Calculated properties

Calculations on CuZrCl6 (C2, no. 5) with r2SCAN+rVV10 yield a density of 3.05 g/cm3, an E_compound − E_competing phases of 15 meV atom⁻¹ and a cohesive energy per atom of 3.88 eV/atom.